{"compound": "gas-phase reaction RuO4 + Si(NH2)(OSiH3)3 → RuO3(OSi(OSiH3)3)(NH2)", "system": "second reactant: a molecular model of an amino group on oxide; surface modeled: silicon oxynitride", "method": "r2SCAN-D4 on a saddle from the learned potential OrbMol-v2", "remark": "not checked against measurements; DFT didn't confirm this saddle", "E_el(TS) − E_el(separated reactants) for singlet step 1 of 2 [kJ/mol]": 4.8}
{"compound": "reaction Co(iPr-amd)2* → Co(CH3CH(CH2)NC(CH3)NCH(CH3)CH3)(iPr-amd)* + H* on Co/Si-terminated CoSi(100)", "system": "iPr-amd: N,N'-diisopropylacetamidinate", "method": "harmonic transition-state theory on rev-vdW-DF2", "remark": "this method missed its lab check on barriers; the barrier may be too low, as DFT didn't follow the whole path", "base-10 logarithm of the per-site reverse rate constant in s⁻¹ at 300 °C and unit coverages": 7.1, "log₁₀ of the surface reaction probability per collision from the gas phase at 300 °C": 0.0}